DFT results

With r2SCAN, we obtain for MnIr8 (I4/mmm) a net spin moment of 0.13 Bohr magnetons per atom. With r²SCAN+rVV10, we obtain for K2Si2O5·3H2O (R32, #155) a net spin moment of 0.00 Bohr magnetons per atom.